DFT results

| compound | system | functional | remark | result |
|---|---|---|---|---|
| acetic acid adsorbed on amorphous HfO2 with 6.7 F per nm² | adsorbed without dissociation, 0.84/nm² | r2SCAN+rVV10 | not checked against measurements; one small patch, and a learned potential made the glass; the surface is metastable, as it has a lower form; at best metastable, as a reacted form is lower in r2SCAN+rVV10; a bond of the surface opens | adsorption energy, defined as E(adsorbate/surface) − E(surface) − E(free adsorbate) -1.66 eV |
| hexafluorobutadiene adsorbed on Ru(0001), with a quarter layer of O in hcp hollows (2×2) | adsorbed without dissociation, 0.99/nm² | rev-vdW-DF2 | not checked against measurements; at best metastable, as a reacted form is lower in r2SCAN+rVV10; a bond of the surface opens | adsorption energy, defined as E(adsorbate/surface) − E(surface) − E(free adsorbate) -1.81 eV |
| hexafluoroacetylacetone (enol) adsorbed on Si(100)-(2×1), with one Cl on each dimer atom | coverage 0.85 per nm², intact | HSE06-D3//r2SCAN+rVV10 | not checked against measurements | adsorption energy, defined as E(adsorbate/surface) − E(surface) − E(free adsorbate) -0.36 eV |
| SiHMe3 adsorbed on bare α-Al2O3(0001) | adsorbed without dissociation, 0.73/nm² | HSE06-D3//r2SCAN+rVV10 | not checked against measurements; at best metastable, as a reacted form is lower in r2SCAN+rVV10 | adsorption energy, defined as E(adsorbate/surface) − E(surface) − E(free adsorbate) -1.14 eV |
| MoO2Cl2 on Mo(110) | - | r2SCAN+rVV10//rev-vdW-DF2 | the same calculation in rev-vdW-DF2 missed its lab check | energy of adsorption (negative = exothermic) -5.57 eV; formation energy taking Mo(s), HCl(g), H2O(g) and H2(g) as the reference states -5.89 eV |
| pyrrole adsorbed on amorphous SiO2 with 4.1 OH per nm² | adsorbed without dissociation, 0.69/nm² | HSE06-D3//r2SCAN+rVV10 | the same calculation in r2SCAN+rVV10 missed its lab check; one small patch, and a learned potential made the glass; the surface is metastable, as it has a lower form | adsorption energy, defined as E(adsorbate/surface) − E(surface) − E(free adsorbate) -0.83 eV |